First-principles data

Crystal  System  Theory  Remark  Segregation energy from a substitutional site in bulk Ir (negative if bound) [eV]
Th-doped Σ7 (321)[-111] symmetric tilt grain boundary in fcc Ir  Ir-site substitution, d = 1.4 Å from the GB plane, GB area per solute 0.83 nm²  r2SCAN meta-GGA  this method missed its lab check  -1.98